compound	system	theory	remark	static sublimation energy (no vibrations) [kJ/mol]	sublimation enthalpy at 298 K [kJ/mol]	energy to separate the crystal into unrelaxed molecules [kJ/mol]	energy change of a free molecule on relaxing from its shape in the crystal [kJ/mol]
solid Cr(C10H15N)(CO)3 (C10H15N has SMILES CC(c1ccccc1)N(C)C)	molecular crystal structure, sp. gr. P212121, primitive cell containing 4 f.u.	rev-vdW-DF2	this method missed its lab check on differences between like compounds; this functional's sublimation energies depend on the pseudopotentials	116.4	110.8	120.9	-4.5